HISS run on α-quartz silica [P3221, #154], Br-on-O substitution (Br_O), net spin 1 μB at charge 0 and 0 μB at charge -1 (remark: such values missed their lab check) finished: photon energy of vertical emission on electron capture at charge 0, if radiative = 0.40 eV, vertical optical ionization energy, electron to the conduction band, initial charge state -1 = 5.23 eV, vertical emission energy for radiative capture of a hole by the defect in charge state -1 = 3.74 eV, vertical photoionization energy for hole emission from charge state 0 = 8.57 eV